Calculated properties

When sodium tantalate (NaTaO₃) [R3c, rhombohedral] is calculated with DFT-r2SCAN, the mean electronic dielectric constant ε∞ is 4.609, the mean long-wavelength refractive index is 2.147 and the optical anisotropy Δn (ne − no) is -0.004.

We ran DFT-PBEsol on Tl₃AsSeS₂ [Cm, monoclinic] (remark: doubtful) and found that its mean electronic dielectric constant ε∞ is 12.78 and its mean long-wavelength refractive index is 3.574.

We ran DFT-PBEsol on Zn₃Al₃As₂PS₃ [Cm, monoclinic] and found that its mean electronic dielectric constant ε∞ is 7.539 and its mean long-wavelength refractive index is 2.746.

We ran DFT-PBEsol on CaAlGeO4F [C2/c] and found that its mean electronic dielectric constant ε∞ is 3.175 and its mean long-wavelength refractive index is 1.782.

We ran DFT-PBEsol on CsLiTeBr₄Cl₂ [C2, monoclinic] and found that its mean electronic dielectric constant ε∞ is 3.479 and its mean long-wavelength refractive index is 1.865.

We ran DFT-r2SCAN on lanthanum disilicate (La₂Si₂O₇) [P4₃2₁2, tetragonal] and found that its mean electronic dielectric constant ε∞ is 3.347, its mean long-wavelength refractive index is 1.829 and its optical anisotropy Δn (ne − no) is -0.041. As measured, La2Si2O7 (phase not stated) has a refractive index of 1.752 (at 589 nm, least principal value).

When Cs2PtCl2Br2 [Pmm2] is calculated with r2SCAN+D3(BJ), the mean electronic dielectric constant ε∞ is 2.726 and the mean long-wavelength refractive index is 1.651.

When the francium potassium chloride Fr₃KCl₄ [Cmmm, orthorhombic] is calculated with DFT-PBEsol, the mean electronic dielectric constant ε∞ is 2.582 and the mean long-wavelength refractive index is 1.607.

When Mg6STe3Se2 [C2/m] is calculated with DFT-PBEsol (remark: doubtful), the mean electronic dielectric constant ε∞ is 7.651 and the mean long-wavelength refractive index is 2.766.

When K₂MgZrSe₃S [Pm, monoclinic] is calculated with DFT-PBEsol (remark: doubtful), the mean electronic dielectric constant ε∞ is 6.894 and the mean long-wavelength refractive index is 2.626.

We ran DFT-PBEsol on ordered MgTe₀.₇₅S₀.₂₅ [Amm2, orthorhombic] and found that its mean electronic dielectric constant ε∞ is 5.149 and its mean long-wavelength refractive index is 2.269.

When the rubidium magnesium iron hydride Rb₂MgFeH₆ [P3̄m1, trigonal] is calculated with SG4, the mean electronic dielectric constant ε∞ is 3.527 and the mean long-wavelength refractive index is 1.878.